Calculated properties

Calculations on InRh<sub>3</sub>Sn<sub>2</sub>Y<sub>3</sub> (Amm2, no. 38) with r²SCAN yield a resistivity times mean free path along worst axis of 21.8 ×10⁻¹⁶ Ω m².
Calculations on Ta2NbIr (P42/mmc) with r²SCAN yield a resistivity times mean free path along worst axis of 17.4 ×10⁻¹⁶ Ω m².